Calculated properties

Crystal; Symmetry; System; Functional; Result; experimental value
AuBi₂GeTe₅; P2/m, monoclinic; -; hybrid DFT (HSE06); computed band gap 0.4 eV; -
Au2GeS3; Cmc21; -; hybrid DFT (HSE06); computed direct band gap 1.78 eV; -
GePbS₄Sn₂; R3m, rhombohedral; -; hybrid DFT (HSE06); computed direct band gap 0.55 eV; -
calcium magnesium orthosilicate olivine; -; -; DFT (r2SCAN); heat of formation -3.2 eV per atom; formation enthalpy = -2262.7 kJ/mol, or -3.3502 eV/atom (monticellite, 298.15 K)
LiAsTe2; Fd-3m; -; DFT (r2SCAN); "maximum eigenvalue of the hole effective-mass tensor 0.37 m_e; energy separation to the next band at the valence band maximum 0.62 eV; minimum interband spacing to the next-higher band over near-edge electron states 0.06 eV; minimum VB1–VB2 splitting over states near the VBM 0.00 eV; energy separation between the CBM and the opposite-spin conduction band edge 0.00 eV; energy separation between the VBM and the opposite-spin valence band edge 0.00 eV"; -
zirconium silicon selenide; P4/nmm, tetragonal; wavelength: 633, thickness: 10; PBEsol, from the optical spectrum; plasma frequency of the conduction electrons 2.47 eV; -
intermetallic Pd₂Cu₂Cd₃Sn; R3̄m, rhombohedral; -; r2SCAN+rVV10; V/N 16 Å3/atom; -
titanium gallium carbide (Ti₂Ga₂C); P6₃/mmc, hexagonal; -; DFT-PBEsol; heat of formation -0.6 eV per atom; -
rubidium tantalum oxide (Rb₃TaO₄); P1̄, triclinic; -; r2SCAN+rVV10; V/N 22 Å3/atom; -
Ni3Zn3Si4; Im-3m; -; a learned potential, quasi-harmonic to first order, on a structure that the potential relaxed and DFT didn't; "MLIP-predicted CLTE at T = 300 K, averaged over the three axes 12.3 ×10⁻⁶ K⁻¹; average coefficient of linear thermal expansion between 300 and 1000 K from a machine-learned interatomic potential 13.3 ×10⁻⁶ K⁻¹; mean Grüneisen constant at 300 K using a machine-learned force field 1.75; thermal pressure coefficient αK_T at 300 K (MLIP) 4.86 MPa/K; linear thermal expansion coefficient along the a axis at 300 K from a machine-learning potential 12.3 ×10⁻⁶ K⁻¹; MLIP-predicted axial thermal expansion coefficient αb at 300 K 12.3 ×10⁻⁶ K⁻¹"; -
sodium tellurite; P2₁/c, monoclinic; -; an optimally tuned hybrid (PBE-based); "tuned fraction of short-range exact exchange 28.0 %; spread of the Wannier function used for tuning 0.95 Å²"; -
Na₇O₁₆P₅; P1, triclinic; -; r2SCAN+rVV10; net magnetization 0.0 μB per atom; -
lithium magnesium palladium silicide (Li₃MgPd₂Si₂); R3m, rhombohedral; -; DFT-PBEsol; "D_calc 4.86 g/cm^3; N(EF) 0.32 per eV per atom"; -
thallium tantalum sulfide (Tl₃TaS₄); I4̄3m, cubic; -; a calculation of effective masses (r2SCAN on HSE06's structure, without spin-orbit coupling); "mean hole effective mass mh* 1.30 m_e; conduction-band density of states effective mass 3.026 m_e; electron effective mass in the lightest direction 1.173 m_e; effective electron mass mn* in the direction of largest mass 1.173 m_e; CB to CB+1 separation ΔE at the CBM k-point 0.00 eV; hole DOS mass 5.002 m_e"; -
As₅Br₂Ga₇Se₂; Imm2, orthorhombic; -; r2SCAN+rVV10; computed band gap 1.4 eV; -
BaZnV2O7; P21/c; -; r2SCAN+rVV10; heat of formation -2.7 eV per atom; -